r²SCAN+rVV10 gives Ag4 B1 Ni2 Ti2 [I4/mmm] a net magnetic moment μ of 0.5 μB per atom. PET-OMAD-S (machine-learned potential) predicts that D022 Pd3In has an atomic volume of 16 A^3/atom. rMGGAC predicts that Cs3 H1 I1 Rb1 Te1 [I4mm] has an electron effective mass of 0.45 m_0. GFN1-xTB (tight binding) predicts that ordered AlP0.4As0.6 [I-4m2] ((110) biaxial strain, ε = +1%) has an atomic volume of 22 A^3/atom. HSE12s gives C3 Si5 [R3m] a calculated bandgap energy of 0.0 eV. DFT (PBEsol) gives SrPdIn [P-6m2] an enthalpy of formation of -0.5 eV atom⁻¹. r2SCAN meta-GGA gives S2 Se4 Sn2 Zr1 [P3m1] (ε_[0001] = +1.2%, uniaxial) a calculated Eg (direct) of 1.218 eV. DFT-LDA predicts that Hf2 N6 Ti3 Zr1 [C2/m] (remark: doubtful: it includes the strain energy of another functional's geometry) has an enthalpy of formation of -2.1 eV atom⁻¹. PET-OMat-S (machine-learned potential) gives Ca3 Cu2 Mg1 [P4/mmm] ((100) biaxial strain, ε = +1%) an E_strain of 0.770 meV per atom and a direction-averaged in-plane stress σip (positive for tension) of 0.486 GPa. r2SCAN meta-GGA predicts that NbVAu2Al2 [C2/m] has a calculated density of 10.12 g/cc, a mean distance to the closest neighbouring atom of 2.659 Å, an average distance between Nb and its 14 nearest neighbours of 2.940 Å and an average distance between V and its 14 nearest neighbours of 2.899 Å. r²SCAN+D3(BJ) gives HgGaI4 [P-1] (remark: doubtful) an electron effective mass of 1.79 m_0. DFT (PBEsol) predicts that Mo1 O6 Ra2 Y1 [Fm-3m] has an atomic volume of 15 A^3/atom. r2SCAN meta-GGA gives ordered NbAs0.5P0.5 [Pmc2_1] a calculated density of 6.980 g/cc, a mean distance to the closest neighbouring atom of 2.529 Å, a lattice parameter along the a axis of 3.491 Å, a unit-cell parameter b of 6.390 Å, a c-axis length of 6.222 Å and an average of the 6 shortest interatomic distances from the Nb site of 2.631 Å. HSE06 hybrid DFT gives Ag1 Co8 Pd1 [C2/m] (remark: doubtful: the cell isn't fully relaxed) an enthalpy of formation of -0.1 eV atom⁻¹. PET-OMat-S (machine-learned potential) predicts that Ag1 Al1 Cu1 Zn1 [P4mm] (remark: doubtful: it relaxed to a cell whose proportions differ from the given one's by over 8%) has a single-crystal elastic constant C44 of 45.56 GPa, a Hill-averaged Poisson ratio of 0.378, a polycrystalline P-wave velocity of 4.206 km s⁻¹, a polycrystalline transverse sound velocity of 1.865 km s⁻¹ and an elastic-constant Debye temperature TD of 255.5 K. HSE06+BSE gives Al2 B3 N5 [Imm2] (+2% biaxial strain parallel to (001), zero out-of-plane strain) a refractive index at λ = 589 nm from the Bethe–Salpeter equation of 2.203. BLYP gives Ag1 Ga3 Sc2 [Pmm2] (pressure: 16 GPa) an average DOS within approximately ±0.2 eV of the Fermi level of 0.560 states/eV per atom. r2SCAN meta-GGA predicts that tin [C2/m] has a calculated density of 5.354 g/cc, a mean distance to the closest neighbouring atom of 2.830 Å, a lattice parameter along the a axis of 16.66 Å, a unit-cell parameter b of 4.660 Å, a c-axis length of 7.644 Å and a lattice parameter β (conventional cell) of 96.84 °. In experiments on Sn (I41/amd), the density is 7.2984 g/cm³ (293 K). MACE-MPA-0 (machine-learned potential) gives Nb2 S7 Sr2 [Cmc2_1] (remark: doubtful: it relaxed to a cell whose proportions differ from the given one's by over 8%) a lowest optical-branch frequency at the BZ center (negative for an imaginary mode) of 26.54 1/cm. HSEsol gives Ir4 Pd1 Pt3 [I4/mmm] (lattice fixed to that of Co4PdPt3) (remark: doubtful: it relaxed to a cell whose proportions differ from the given one's by over 8%) an average DOS within approximately ±0.2 eV of the Fermi level of 0.721 states/eV per atom. DFT (PBEsol) gives Al1 B2 Ga2 N5 [Cm] an enthalpy of formation of -0.8 eV atom⁻¹. PBEsol+D3 predicts that I6 Li1 Rb1 Te1 [P312] (remark: doubtful: it relaxed to a cell whose proportions differ from the given one's by over 8%) has a single-crystal elastic constant C13 of 10.27 GPa, a single-crystal elastic constant C33 of 17.57 GPa, a single-crystal elastic constant C44 of 4.97 GPa, a Hill-averaged Poisson ratio of 0.407, a polycrystalline P-wave velocity of 2.065 km s⁻¹ and a polycrystalline transverse sound velocity of 0.817 km s⁻¹. MGGAC predicts that In1 K1 O2 [P-3m1] has a calculated bandgap energy of 3.2 eV. rVV10 gives C1 F2 Lu1 Sc1 [C2/m] (remark: doubtful) a hole conductivity effective mass (directional harmonic mean) of 0.848 m_0.